DFT results

AlOF → AlO + F (gas phase) | ωB97M-V//ωB97X-D3(BJ) (remark: not checked against measurements) | bond dissociation energy D_0 5.88 eV
m-HfO2, silver-on-hafnium substitution, charge -3, atom: O with 2 Hf at 1.94 to 2.02 Å and 1 Ag at 2.25 Å, 2.3 Å from the defect | PBEsol ΔSCF on r²SCAN geometries (remark: such values missed their lab check) | O 1s XPS chemical shift vs. the equivalent site in the defect-free crystal -1.28 eV | O 1s BE shift referenced to the mean over O sites in the pristine host -1.52 eV
wurtzite GaN alloyed with La at 33.3% of the cation sites, (0001) film, biaxial strain ε = +3%, one quasi-random cation arrangement in a Ga32La16N48 cell | DFT (PBEsol) (remark: not checked against measurements) | static dielectric constant perpendicular to c at fixed strain 19.18 | ε_33^S (static) 22.24
Al–Sc co-doped polar o-phase Hf0.5Zr0.5O2 (Pca2_1) with Al on 6.25% and Sc on 6.25% of cation sites, compensated by vacancies on 3.12% of O sites, 0 GPa, one Hf14Zr14Al2Sc2O62 quasirandom supercell, spatially uniform +P to −P switching, tetragonal pathway | r²SCAN+rVV10 (remark: a more distorted form of the stress-free polar phase is lower) | anion switching displacement relative to the cations (mean) 0.473 Å | effective charge per anion over the polarisation reversal path -1.96 e
O on S's site in free-standing monolayer 2H-MoS2 | hybrid DFT (HSE06) | stable defect charge q (E_F = midgap) 0.00 e | only stable charge state 0.00 e
Al2O3, struck Al lattice atom, corundum-type, 6-fold O coordination, 190-atom cell, T = 0 K, single 17.2 eV recoil event along [0.05 0.95 -1 -0.04], 38° from the vector to a bonded neighbor, aimed to pass 0.8 Å from the O atom 4.3 Å ahead | r²SCAN molecular dynamics | potential energy relative to the perfect crystal at 36.51 fs 11.75 eV | potential energy relative to the perfect crystal at 56.94 fs 11.98 eV | potential energy relative to the perfect crystal at 83.19 fs 11.35 eV | potential energy relative to the perfect crystal at 120.68 fs 11.15 eV | potential energy relative to the perfect crystal at 180.68 fs 10.19 eV
gallium zinc oxide (amorphous, 2 Ga per 1 Zn), O atom (bonded to 2 Ga and 1 Zn; 2.90 Å from the defect) at an O vacancy (charge 0; the missing O was bonded to 3 Ga; nearest metals Ga at 1.4 Å, Ga at 1.6 Å, Ga at 2.3 Å, Zn at 3.2 Å and Ga at 3.3 Å) | HSE06 on r²SCAN geometries (remark: such values missed their lab check; a learned potential made the glass) | oxygen-17 quadrupolar coupling C_Q 5.98 MHz
amorphous In-Ga-Zn-O (In:Ga:Zn = 4:2:3), In atom (bonded to 5 O; to 6 O without the defect; 2.27 Å from the defect) at an O vacancy (charge +2; the missing O was bonded to 2 In, 1 Ga and 1 Zn; nearest metals Zn at 2.0 Å, In at 2.3 Å, In at 2.4 Å, Ga at 2.5 Å and Ga at 2.7 Å) | DFT (r2SCAN) (remark: such values missed their lab check, which had only other elements; a learned potential made the glass) | quadrupole coupling constant C_Q of ¹¹⁵In 362 MHz | EFG tensor asymmetry 0.36
polar orthorhombic (Pca21) ZrO2 with Y on 6.25% of the cation sites and compensating vacancies on 1.56% of the O sites, film orientation (111), biaxial strain -2%, alloy model: one Zr30Y2O63 SQS, domain state: single, tensor axes: 1 = long axis, 3 = P direction from the fluorite reference | r²SCAN+rVV10 (remark: not checked against measurements) | effective thin-film piezoelectric coefficient d33,f (substrate-clamped, along the surface normal) -3.87 pm/V
Cu2O [Pn-3m], F on O's site, in the growth that favours it most, with chemical potentials relative to the elements of -2.8 eV for F and -1.57 eV for O | r²SCAN with HSE06 band edges (remark: not checked against measurements) | formation energy at the VBM for charge state +1 1.56 eV | formation energy at the VBM for charge state 0 1.58 eV | formation energy at the VBM for charge state -1 2.58 eV | defect formation energy at mid-gap 1.56 eV
gaseous MoFCl5, name: pentachlorofluoromolybdenum | B2GP-PLYP-D3(BJ)//ωB97X-D3(BJ) (remark: not checked against measurements; spin-contaminated) | ionization energy without geometry relaxation 11.21 eV
pair of W(110) electrodes separated by amorphous HfO2, W atom (bonded to 1 O at 2.29 Å, 10 W at 2.60 to 3.35 Å and 1 Hf at 2.73 Å; in the electrode's outer plane) in a stack | LAK ΔSCF on r²SCAN geometries (remark: atoms' shifts narrowly missed their lab check; one small model of the interface; the stack has a lower, rebuilt form) | W 4f7/2 binding energy relative to the Fermi level, calibrated to one measured line 30.86 eV | W 4f binding energy shift relative to the average peak position in the electrode interior -0.30 eV